Relaxed structures from a DFT study of Se on S's site in free-standing monolayer 1T-HfS2

They can include metastable forms and reference structures, such as a clean host or a free molecule. Learned potentials proposed many of the starting structures, and made any amorphous part.

A slab (Hf36S71Se, charge +1, net moment 1 μB), relaxed in HSE06:
108
Lattice="21.8967 0 0 -10.9484 18.9631 0 0 0 19" pbc="T T F"
S 1.824 13.697 7.944
S 1.813 1.061 8.007
S 5.467 1.058 7.987
S 9.119 1.06 7.974
S 12.772 1.061 7.967
S 16.428 1.06 7.973
S 20.086 1.062 7.999
S 0.002 4.201 8
S 3.657 4.215 7.989
S 7.299 4.214 7.985
S 10.947 4.216 7.98
S 14.597 4.217 7.98
S 18.243 4.217 7.983
S -1.825 7.368 7.973
S 1.825 7.368 7.97
S 5.478 7.371 7.972
S 9.126 7.371 7.977
S 12.774 7.372 7.981
S 16.42 7.373 7.978
S -3.654 10.533 7.962
S -0.002 10.532 7.952
S 3.652 10.532 7.953
S 7.303 10.532 7.962
S 10.951 10.532 7.972
S 14.596 10.534 7.973
S -5.48 13.699 7.966
S -1.83 13.698 7.951
S 5.478 13.697 7.951
S 9.127 13.693 7.966
S 12.774 13.696 7.974
S -7.304 16.864 7.982
S -3.656 16.863 7.966
S -0.003 16.863 7.953
S 3.652 16.862 7.952
S 7.304 16.861 7.966
S 10.951 16.852 7.983
Hf 7.301 -0.002 9.409
Hf 10.949 -0.001 9.396
Hf 1.844 3.175 9.422
Hf 5.481 3.16 9.427
Hf 9.125 3.161 9.415
Hf 12.771 3.16 9.412
Hf 16.414 3.161 9.416
Hf 20.052 3.173 9.419
Hf -3.652 6.329 9.415
Hf 0.004 6.326 9.413
Hf 3.656 6.331 9.415
Hf 7.302 6.324 9.414
Hf 10.949 6.322 9.416
Hf 14.596 6.324 9.418
Hf -5.474 9.484 9.405
Hf -1.823 9.485 9.392
Hf 1.825 9.485 9.388
Hf 5.477 9.485 9.395
Hf 9.125 9.482 9.404
Hf 12.773 9.482 9.411
Hf -7.298 12.641 9.406
Hf -3.648 12.643 9.39
Hf 0.001 12.644 9.378
Hf 3.65 12.643 9.379
Hf 7.299 12.641 9.391
Hf 10.948 12.639 9.406
Hf -5.473 15.801 9.403
Hf -1.824 15.802 9.387
Hf 1.825 15.802 9.379
Hf 5.474 15.8 9.386
Hf 9.12 15.796 9.405
Hf 12.775 15.795 9.416
Hf 10.949 18.942 9.424
Hf -7.296 18.961 9.427
Hf 3.649 18.96 9.394
Hf 7.298 18.96 9.41
S 10.951 2.099 10.842
S 14.596 2.098 10.842
S -1.827 5.279 10.85
S 9.125 5.267 10.849
S 12.774 5.264 10.849
S 16.423 5.268 10.848
S -3.644 8.436 10.838
S 0.003 8.439 10.832
S 3.65 8.44 10.833
S 7.298 8.434 10.838
S 10.948 8.43 10.844
S 14.601 8.431 10.845
S -5.467 11.591 10.834
S -1.819 11.592 10.82
S 1.825 11.593 10.815
S 5.47 11.592 10.822
S 9.12 11.589 10.834
S 12.775 11.589 10.841
S -7.292 14.745 10.843
S -3.643 14.747 10.827
S 0.003 14.747 10.815
S 3.647 14.747 10.815
S 7.291 14.743 10.828
S 10.946 14.742 10.842
S -5.468 17.903 10.848
S -1.82 17.903 10.831
S 1.826 17.902 10.823
S 5.469 17.902 10.83
S 9.111 17.891 10.846
S 3.661 2.105 10.862
S 7.305 2.101 10.852
S 18.238 2.101 10.85
S 1.832 5.285 10.851
S 5.478 5.274 10.851
S -9.116 17.895 10.857
Se 0.002 2.104 11.056

A slab (Hf36S71Se, charge -1, net moment 1 μB), relaxed in HSE06:
108
Lattice="21.8967 0 0 -10.9484 18.9631 0 0 0 19" pbc="T T F"
S 9.122 1.052 7.946
S 12.774 1.053 7.945
S 10.948 4.213 7.937
S 9.123 7.374 7.944
S 12.775 7.374 7.943
S -3.648 10.535 7.946
S 0.001 10.533 7.94
S 3.649 10.534 7.945
S 7.299 10.535 7.938
S 10.949 10.537 7.944
S 14.599 10.536 7.938
S -5.474 13.697 7.947
S -1.825 13.696 7.945
S 1.825 13.695 7.943
S 5.475 13.697 7.945
S -3.652 16.857 7.943
S 0 16.856 7.944
S 3.652 16.857 7.94
S 1.813 1.061 7.999
S 5.468 1.054 7.961
S 16.43 1.053 7.959
S 20.085 1.061 7.999
S 0.001 4.199 7.999
S 3.648 4.212 7.962
S 7.297 4.214 7.952
S 14.6 4.214 7.95
S 18.25 4.213 7.961
S -1.821 7.368 7.959
S 1.822 7.368 7.959
S 5.473 7.373 7.951
S 16.424 7.373 7.95
S 9.125 13.697 7.951
S 12.773 13.698 7.953
S -7.302 16.862 7.961
S 7.303 16.862 7.96
S 10.95 16.858 7.963
Hf 3.652 -0.001 9.407
Hf 7.3 0.001 9.385
Hf 10.949 0 9.379
Hf 14.599 0.001 9.383
Hf 18.247 0 9.406
Hf 1.842 3.17 9.424
Hf 5.477 3.16 9.398
Hf 9.124 3.161 9.38
Hf 12.773 3.16 9.379
Hf 16.42 3.162 9.395
Hf 20.056 3.17 9.425
Hf -3.651 6.323 9.395
Hf 0 6.322 9.406
Hf 3.652 6.324 9.397
Hf 7.3 6.321 9.382
Hf 10.949 6.321 9.377
Hf 14.597 6.322 9.38
Hf -5.473 9.482 9.379
Hf -1.825 9.48 9.383
Hf 1.826 9.481 9.382
Hf 5.475 9.482 9.379
Hf 9.124 9.481 9.377
Hf 12.774 9.482 9.377
Hf -7.299 12.642 9.381
Hf -3.649 12.642 9.38
Hf 0.001 12.641 9.378
Hf 3.65 12.642 9.378
Hf 7.3 12.642 9.38
Hf 10.948 12.642 9.382
Hf -9.123 15.8 9.398
Hf -5.475 15.802 9.385
Hf -1.825 15.803 9.379
Hf 1.826 15.803 9.378
Hf 5.476 15.803 9.383
Hf 9.123 15.801 9.397
Hf 10.949 18.945 9.425
S 3.673 2.103 10.843
S 7.309 2.105 10.83
S 10.95 2.105 10.813
S 14.589 2.105 10.827
S 18.224 2.103 10.842
S -1.833 5.289 10.842
S 1.834 5.289 10.843
S 5.483 5.273 10.826
S 9.127 5.268 10.815
S 12.772 5.268 10.813
S 16.415 5.272 10.825
S -3.652 8.437 10.828
S 0.001 8.438 10.825
S 3.653 8.437 10.828
S 7.301 8.43 10.814
S 10.949 8.428 10.818
S 14.597 8.429 10.813
S -5.471 11.589 10.813
S -1.824 11.591 10.814
S 1.826 11.592 10.813
S 5.473 11.589 10.813
S 9.123 11.586 10.814
S 12.774 11.586 10.815
S -7.292 14.741 10.83
S -3.646 14.747 10.815
S 0.001 14.749 10.818
S 3.647 14.747 10.813
S 7.293 14.742 10.828
S 10.949 14.739 10.827
S -9.109 17.892 10.844
S -5.465 17.905 10.827
S -1.821 17.908 10.815
S 1.823 17.908 10.814
S 5.466 17.904 10.825
S 9.109 17.891 10.843
Se 0 2.107 11.063
